Relaxed structures from a DFT study of Ge on Al's site next to interstitial N in AlN (P63mc)

They can include metastable forms, forms that only their symmetry keeps from distorting, and reference structures, such as a clean host or a free molecule. Many lattices were held, and may come from another functional. Learned potentials proposed many of the starting structures, and made any amorphous part.

A supercell with the defect (35 Al, 1 Ge and 37 N atoms, charge +1, net moment 1 μB), relaxed in r2SCAN:
73
Lattice="-7.7678 -2.6908 -4.9789 7.7678 2.6908 -4.9789 4.6607 -8.0725 4.9789" pbc="T T T"
N -1.547 -0.907 -8.097
N 1.617 -0.859 -8.149
Al 0.051 -1.764 -7.697
N 0.415 -1.554 -5.866
N -1.594 -4.559 -5.578
N 1.53 -4.46 -5.551
N 4.65 -4.482 -5.561
N -3.196 -1.797 -5.583
N 3.219 -1.778 -5.593
N 4.652 0.892 -5.539
Al 1.564 -6.269 -4.957
Al 4.645 -6.272 -4.968
Al -3.102 -3.587 -4.988
Al 3.104 -3.599 -4.968
Ge 1.814 -0.752 -4.987
Al 6.234 1.801 -5.046
N -0.369 -2.002 -4.857
Al 4.753 -0.88 -4.944
Al -0.074 -3.825 -4.831
Al -1.805 -0.846 -4.831
N -4.659 -6.273 -3.066
N -1.569 -6.308 -3.074
N 1.566 -6.297 -3.062
N 4.653 -6.286 -3.067
N 7.756 -6.26 -3.086
N -3.08 -3.579 -3.086
N 3.106 -3.59 -3.081
N 6.209 -3.593 -3.071
N 1.604 -0.872 -3.137
N 4.675 -0.896 -3.065
N 7.767 -0.886 -3.115
N 0 -3.719 -2.967
N -1.667 -0.838 -2.964
Al -0.05 -1.826 -2.708
Al -4.632 -4.475 -2.555
Al -3.116 -7.187 -2.48
Al 0 -7.167 -2.473
Al 3.109 -7.206 -2.485
Al 6.22 -7.157 -2.546
Al 4.661 -4.491 -2.486
Al 7.768 -4.47 -2.486
Al 3.148 -1.816 -2.476
Al 6.229 -1.8 -2.491
Al 9.305 -1.768 -2.485
Al 4.665 0.902 -2.494
Al -1.578 -4.533 -2.443
Al 1.584 -4.522 -2.445
Al -3.157 -1.801 -2.445
N 0.016 -1.789 -0.676
N -1.585 -9.854 -0.614
N -0.005 -7.169 -0.578
N 3.093 -7.215 -0.573
N 6.275 -7.091 -0.609
N -1.539 -4.504 -0.566
N 1.585 -4.497 -0.567
N 4.645 -4.521 -0.59
N 7.779 -4.455 -0.585
N 10.868 -4.457 -0.567
N 3.118 -1.806 -0.604
Al 0.023 -3.584 -0.065
Al 1.564 -0.891 -0.079
Al -0.054 -8.96 -0.006
Al -1.557 -6.287 0.019
Al 1.543 -6.268 0.02
Al 4.629 -6.292 0.011
Al 7.827 -6.206 0.026
Al 3.115 -3.595 0.01
Al 6.185 -3.638 0.006
N 4.647 -6.29 1.896
N 7.771 -6.266 1.903
N 1.542 -6.248 1.914
Al 3.08 -7.136 2.533
Al 6.21 -7.133 2.493

A supercell with the defect (35 Al, 1 Ge and 37 N atoms, charge +1, net moment 1 μB), relaxed in HSE06:
73
Lattice="-7.7678 -2.6908 -4.9789 7.7678 2.6908 -4.9789 4.6607 -8.0725 4.9789" pbc="T T T"
N -1.547 -0.907 -8.096
N 1.618 -0.859 -8.148
Al 0.052 -1.764 -7.698
N 0.418 -1.552 -5.862
N -1.595 -4.56 -5.577
N 1.529 -4.46 -5.55
N 4.65 -4.482 -5.561
N -3.198 -1.798 -5.583
N 3.215 -1.773 -5.59
N 4.652 0.892 -5.538
Al 1.564 -6.269 -4.957
Al 4.644 -6.272 -4.968
Al -3.102 -3.587 -4.988
Al 3.104 -3.598 -4.969
Ge 1.815 -0.751 -4.987
Al 6.234 1.801 -5.045
N -0.365 -2 -4.87
Al 4.753 -0.88 -4.944
Al -0.075 -3.827 -4.831
Al -1.808 -0.847 -4.83
N -4.659 -6.272 -3.065
N -1.569 -6.307 -3.073
N 1.566 -6.297 -3.062
N 4.653 -6.286 -3.066
N 7.757 -6.26 -3.085
N -3.08 -3.579 -3.085
N 3.105 -3.589 -3.081
N 6.209 -3.594 -3.071
N 1.604 -0.872 -3.145
N 4.675 -0.896 -3.065
N 7.767 -0.886 -3.114
N 0 -3.716 -2.967
N -1.665 -0.84 -2.965
Al -0.05 -1.826 -2.707
Al -4.631 -4.475 -2.554
Al -3.116 -7.187 -2.48
Al 0 -7.167 -2.473
Al 3.108 -7.206 -2.485
Al 6.22 -7.156 -2.545
Al 4.661 -4.491 -2.486
Al 7.768 -4.47 -2.487
Al 3.148 -1.816 -2.476
Al 6.229 -1.8 -2.492
Al 9.305 -1.768 -2.485
Al 4.665 0.902 -2.495
Al -1.577 -4.532 -2.443
Al 1.583 -4.521 -2.445
Al -3.156 -1.801 -2.444
N 0.016 -1.789 -0.674
N -1.586 -9.854 -0.614
N -0.005 -7.169 -0.578
N 3.093 -7.216 -0.572
N 6.277 -7.097 -0.606
N -1.539 -4.504 -0.565
N 1.585 -4.497 -0.567
N 4.645 -4.522 -0.59
N 7.779 -4.454 -0.585
N 10.868 -4.457 -0.567
N 3.117 -1.806 -0.604
Al 0.023 -3.584 -0.065
Al 1.564 -0.891 -0.078
Al -0.055 -8.961 -0.006
Al -1.557 -6.287 0.019
Al 1.543 -6.268 0.02
Al 4.63 -6.293 0.01
Al 7.827 -6.205 0.026
Al 3.115 -3.595 0.01
Al 6.184 -3.639 0.006
N 4.647 -6.29 1.896
N 7.771 -6.266 1.903
N 1.543 -6.249 1.914
Al 3.08 -7.137 2.533
Al 6.21 -7.134 2.492

A supercell with the defect (35 Al, 1 Ge and 37 N atoms, charge +1, net moment 1 μB), relaxed in PBEsol:
73
Lattice="-7.7678 -2.6908 -4.9789 7.7678 2.6908 -4.9789 4.6607 -8.0725 4.9789" pbc="T T T"
N -1.549 -0.909 -8.1
N 1.615 -0.86 -8.145
Al 0.049 -1.765 -7.686
N 0.408 -1.557 -5.85
N -1.596 -4.56 -5.582
N 1.531 -4.459 -5.553
N 4.651 -4.482 -5.562
N -3.2 -1.799 -5.588
N 3.223 -1.778 -5.595
N 4.651 0.891 -5.538
Al 1.565 -6.267 -4.958
Al 4.645 -6.271 -4.967
Al -3.1 -3.585 -4.99
Al 3.104 -3.596 -4.972
Ge 1.816 -0.751 -4.99
Al 6.236 1.801 -5.05
Al 4.754 -0.88 -4.942
Al -0.074 -3.833 -4.83
N -0.369 -2 -4.834
Al -1.815 -0.843 -4.829
N -4.658 -6.274 -3.064
N -1.569 -6.307 -3.075
N 1.567 -6.297 -3.063
N 4.651 -6.285 -3.065
N 7.757 -6.26 -3.087
N -3.079 -3.578 -3.087
N 3.106 -3.588 -3.083
N 6.209 -3.595 -3.072
N 1.606 -0.871 -3.14
N 4.675 -0.896 -3.063
N 7.765 -0.886 -3.118
N 0.002 -3.72 -2.961
N -1.667 -0.837 -2.958
Al -0.047 -1.824 -2.71
Al -4.633 -4.475 -2.555
Al -3.116 -7.189 -2.482
Al 0 -7.165 -2.474
Al 3.109 -7.208 -2.487
Al 6.218 -7.158 -2.545
Al 4.661 -4.49 -2.488
Al 7.769 -4.47 -2.488
Al 3.147 -1.815 -2.476
Al 6.23 -1.801 -2.496
Al 9.304 -1.766 -2.487
Al 4.664 0.903 -2.499
Al -1.58 -4.534 -2.443
Al 1.589 -4.522 -2.445
Al -3.161 -1.804 -2.444
N 0.017 -1.788 -0.685
N -1.587 -9.855 -0.613
N -0.004 -7.169 -0.578
N 3.093 -7.216 -0.575
N 6.276 -7.09 -0.609
N -1.537 -4.505 -0.565
N 1.588 -4.496 -0.566
N 4.645 -4.523 -0.591
N 7.78 -4.451 -0.587
N 10.868 -4.456 -0.566
N 3.118 -1.806 -0.601
Al 0.025 -3.581 -0.068
Al 1.563 -0.892 -0.077
Al -0.056 -8.961 -0.007
Al -1.557 -6.288 0.018
Al 1.545 -6.268 0.019
Al 4.63 -6.295 0.007
Al 7.828 -6.203 0.026
Al 3.118 -3.594 0.011
Al 6.184 -3.64 0.003
N 4.647 -6.291 1.895
N 7.77 -6.264 1.903
N 1.543 -6.247 1.914
Al 3.081 -7.132 2.533
Al 6.21 -7.135 2.491

A supercell with the defect (35 Al, 1 Ge and 37 N atoms, charge +1, net moment 1 μB), relaxed in RPBE:
73
Lattice="-7.7678 -2.6908 -4.9789 7.7678 2.6908 -4.9789 4.6607 -8.0725 4.9789" pbc="T T T"
N -1.55 -0.908 -8.101
N 1.617 -0.859 -8.148
Al 0.048 -1.765 -7.697
N 0.406 -1.558 -5.862
N -1.595 -4.56 -5.582
N 1.532 -4.458 -5.553
N 4.652 -4.483 -5.562
N -3.2 -1.798 -5.588
N 3.226 -1.782 -5.596
N 4.65 0.891 -5.537
Al 6.235 1.801 -5.05
Al 1.565 -6.266 -4.958
Al 4.645 -6.272 -4.966
Al -3.098 -3.585 -4.991
Al 3.106 -3.599 -4.972
Ge 1.815 -0.752 -4.987
Al 4.755 -0.88 -4.942
Al -0.073 -3.834 -4.829
N -0.375 -2.004 -4.841
Al -1.816 -0.842 -4.828
N -4.658 -6.274 -3.064
N -1.569 -6.308 -3.075
N 1.567 -6.297 -3.063
N 4.651 -6.285 -3.065
N 7.757 -6.259 -3.087
N -3.077 -3.578 -3.088
N 3.106 -3.588 -3.083
N 6.209 -3.595 -3.071
N 1.604 -0.873 -3.129
N 4.675 -0.896 -3.062
N 7.765 -0.887 -3.118
N 0.003 -3.72 -2.959
N -1.667 -0.837 -2.955
Al -0.048 -1.825 -2.704
Al -4.632 -4.475 -2.557
Al -3.116 -7.189 -2.481
Al 0 -7.165 -2.475
Al 3.108 -7.209 -2.487
Al 6.218 -7.157 -2.546
Al 4.661 -4.49 -2.488
Al 7.769 -4.47 -2.488
Al 3.148 -1.816 -2.474
Al 6.23 -1.801 -2.495
Al 9.304 -1.766 -2.487
Al 4.664 0.903 -2.499
Al -1.58 -4.534 -2.443
Al 1.59 -4.523 -2.444
Al -3.161 -1.803 -2.444
N 0.017 -1.789 -0.682
N -1.588 -9.854 -0.612
N -0.004 -7.168 -0.578
N 3.093 -7.216 -0.575
N 6.274 -7.084 -0.611
N -1.537 -4.506 -0.564
N 1.589 -4.496 -0.565
N 4.644 -4.522 -0.591
N 7.781 -4.451 -0.587
N 10.868 -4.456 -0.565
N 3.119 -1.806 -0.6
Al 0.025 -3.583 -0.068
Al 1.564 -0.892 -0.079
Al -0.056 -8.96 -0.007
Al -1.557 -6.288 0.018
Al 1.545 -6.268 0.019
Al 4.628 -6.293 0.008
Al 7.827 -6.202 0.026
Al 3.118 -3.593 0.012
Al 6.184 -3.64 0.003
N 4.647 -6.291 1.895
N 7.77 -6.265 1.904
N 1.543 -6.247 1.914
Al 3.08 -7.131 2.534
Al 6.21 -7.134 2.493
